Calculated properties

Within rev-vdW-DF2//r²SCAN+rVV10, α-quartz SiO₂(0001) with 9.7 nm⁻² geminal silanols, after Cl substitution of 9.7 nm⁻² OH (1.44 nm² cell) (remark: a rebuilt layer, which a real surface needn't reach) is found to have a shift of the vacuum level from the unmodified surface (against the potential deep in the slab) of 0.41 eV. The (Al_C–V_C) defect complex in diamond (carbon) (net spin 2 μB at charge -1 and 1 μB at charge -2) was studied in r²SCAN (remark: from an extrapolated curve; such values missed their lab check), where its relaxation energy (charge -2, from the geometry of charge -1) equals 0.03 eV and its Huang Rhys factor (charge -2, from the geometry of charge -1) equals 0.34. An O atom (bonded to 3 In and 1 Zn; to 3 In without the defect; 3.24 Å from the defect) at an O vacancy (charge 0; the missing O was bonded to 1 In and 2 Ga; nearest metals Ga at 1.6 Å, Ga at 1.6 Å, In at 2.9 Å, Ga at 3.1 Å and Zn at 3.1 Å) in amorphous InGaZnO_x (In/Ga/Zn molar ratio 1/2/1) was studied in HSE06 on r²SCAN geometries (remark: such values missed their lab check; a learned potential made the glass; the sign means little, as η is near 1), where its quadrupole coupling C_Q of ¹⁷O equals -3.29 MHz. the surface reaction iPr-amd(ads) + H₂O₂(ads) → HiPr-amd(ads) + OOH(ads) on Co(0001) (HiPr-amd: N,N'-diisopropylacetamidine, iPr-amd: N,N'-diisopropylacetamidinate) was studied in harmonic transition-state theory on rev-vdW-DF2 (remark: this method missed its lab check on barriers; the path may rise further; only an estimate, as no saddle converged; a reactant or product has no intact minimum; further bonds break past the saddle), where its log10 of the forward rate constant in s⁻¹ (200 °C, per site at unit coverages) equals 8.5, its log10 of the forward rate constant in s⁻¹ (300 °C, per site at unit coverages) equals 8.8 and its log10 of the forward rate constant in s⁻¹ (400 °C, per site at unit coverages) equals 9.1. Within HISS, vacant O site in amorphous In–Ga oxide (In:Ga = 3:1) (Fermi level at the conduction band minimum, against ½O2) (remark: a learned potential made the glass; not checked against measurements) is found to have a standard deviation over samples of the lowest formation energy plus long-range migration barrier (charge +2) of 0.27 eV. Within binary-encounter-Bethe (BEB) theory on Hartree-Fock orbitals with an ωB97M-V threshold, gaseous GaMe2(OH) (name: hydroxodimethylgallium) (remark: this method missed its lab check) is found to have a peak total electron-impact ionization cross section of 10.4 Å². Within r²SCAN+rVV10, a shorted capacitor of polar (Pca21) Hf0.5Zr0.5O2 (001) between O-ended IrO2(100) electrodes (8 cation planes thick, ordered alloy, rutile IrO2 strained to fit the film, abrupt single-domain model, polarization counted from cubic fluorite, with 1/2 O removed and 1/2 F added for each outermost cation at its top interface, polarized away from the top interface, at the interface that the polarization points away from) (remark: not checked against measurements; the film reconstructed here) is found to have an areal density of contacts from the film's Zr to the electrode's Ir of 5.0 per nm², a shortest length of contacts from the film's Zr to the electrode's Ir of 2.83 Å, a mean length of contacts from the film's Zr to the electrode's Ir of 3.22 Å, an areal density of contacts from the film's Hf to the electrode's Ir of 6.3 per nm², a shortest length of contacts from the film's Hf to the electrode's Ir of 3.07 Å and a mean length of contacts from the film's Hf to the electrode's Ir of 3.26 Å. The (La_Hf–Nb_Hf) defect complex in monoclinic hafnium oxide (charge -1, spin 1/2, about C1 symmetry, nucleus: Nb with 7 O at 1.97 to 2.27 Å, part of the defect and with the most spin) was studied in HSE06, where its net spin on the atom (in its Voronoi cell) equals 0.759 electrons, its net s spin on the atom (in its PAW sphere) equals 0.005 electrons, its net p spin on the atom (in its PAW sphere) equals 0.007 electrons and its net d spin on the atom (in its PAW sphere) equals 0.742 electrons. The etch step *OH + *OH → *O + H2O(g) (H2O forming from OH and a neighbouring OH; once the site has reacted with 2 HCl) on m-ZrO₂(1̄11), clean surface (1.33 nm² cell) was studied in ωB97M-V//r²SCAN+rVV10 (remark: not checked against measurements; the initial surface may have a lower form), where its activation barrier equals 1.65 eV and its reverse barrier (from the adsorbed products) equals 0.74 eV. Within HSE06 on r²SCAN geometries, an O atom (bonded to 3 In and 1 Zn; 3.90 Å from the defect) at an O vacancy holding one H (charge +1; as H on metal; the missing O was bonded to 4 In; nearest metals In at 2.1 Å, In at 2.2 Å, In at 2.4 Å, In at 2.8 Å and Zn at 3.7 Å) in amorphous In-Zn-O with In:Zn = 2:1 (remark: such values missed their lab check; a learned potential made the glass; the structure isn't a minimum in HSE06; the sign means little, as η is near 1) is found to have a quadrupole coupling C_Q of ¹⁷O of -3.43 MHz. Within HSE06 ΔSCF on r²SCAN geometries, the (Cd_Ga–S_P) defect complex in gallium phosphide (charge 0, atom: Cd with 3 P at 2.48 Å and 1 S at 2.61 Å, part of the defect) (remark: such values missed their lab check, which had only other elements; one k-point can split like atoms by about 0.3 eV) is found to have a core-level Cd 3d binding-energy shift (relative to Cd on Ga's site at charge -1) of 0.61 eV. a 2-atom Ni cluster on bare CoSi2(111), ending in a Si-Co-Si trilayer (lowest flat-lying form) was studied in r²SCAN+rVV10, where its shortest Ni-Ni distance within the cluster equals 2.58 Å, its shortest distance to a surface Co atom equals 2.24 Å, its net Bader charge on the cluster equals -0.28 e, its net Hirshfeld spin moment on the cluster equals 0.7 μB and its adhesion energy against the free cluster frozen in this shape (positive if bound) equals 8.09 eV. the Ru adatom on pseudomorphic 2 ML Ti/Ta(110) was studied in r²SCAN+rVV10 (remark: not checked against measurements; the program warned about an electronic state; the added element's arrangement is assumed), where its barrier for exchange with a surface atom equals 1.075 eV. An N atom (bonded to 3 Ga at 1.86 to 2.02 Å and 1 Al at 1.91 Å; 3.2 Å from the defect's centre; 6.0 Å into the Al0.25Ga0.75N from the interface at the Ga face (0001) of GaN) at an N vacancy (charge +3; 6.1 Å into the Al0.25Ga0.75N from the interface at the Ga face (0001) of GaN) in a stack of pseudomorphic Al₀.₂₅Ga₀.₇₅N/GaN(0001) was studied in r²SCAN ΔSCF on HSE06 geometries (remark: atoms' shifts narrowly missed their lab check; one small model of the interface; the alloy is an ordered stand-in), where its core-level N 1s binding-energy shift (relative to the same atom without the defect) equals 1.26 eV. the reaction Rh(Me-amd)(CO)2* → Rh(CH3NC(CH3)NCH2)(CO)2* + H* on Rh(111) precovered with 10.2 H per nm² (1.57 nm² cell, Me-amd: N,N'-dimethylacetamidinate) was studied in harmonic transition-state theory on RPBE//rev-vdW-DF2 (remark: a ligand is bound by another atom than usual; may be too fast, as any rise to the separated fragments isn't counted), where its log10 of the forward rate constant in s⁻¹ (200 °C) equals 10.6, its log10 of the forward rate constant in s⁻¹ (300 °C) equals 11.3 and its log10 of the forward rate constant in s⁻¹ (400 °C) equals 11.8. a short-circuited Ir(111)/Hf₀.₅Zr₀.₅O₂(111)/Ir(111) capacitor with the film in the ferroelectric Pca2_1 phase (6 cation planes thick, ordered alloy, fcc Ir strained to fit the film, abrupt single-domain model, polarization counted from cubic fluorite, with 1/2 O removed and 1/2 F added for each outermost cation at its top interface) was studied in PBEsol on r²SCAN+rVV10 geometries (remark: not checked against measurements; such voltages were far off in lab checks, mostly with the wrong sign), where its built-in voltage (top electron barrier minus bottom, at zero displacement field) equals -0.20 V.